Computed values

Q: What does HSE06 ΔSCF on r²SCAN+rVV10 geometries give for a surface Zn atom (bonded to 4 O; 2.5 Å below the adsorbate-free surface's top heavy atom) beside intact adsorbed SiMe2(NMe2)2 on InGaZnO4 (amorphous, 6.9 surface OH per nm²) (θ = 0.86 nm⁻²) (remark: its lab check passed, but had no case like this; one small patch, and a learned potential made the glass; the surface is metastable, as it has a lower form; a bond of the surface opens)?
A: The Zn 2p3/2 binding energy shift relative to the substrate peak is -0.04 eV.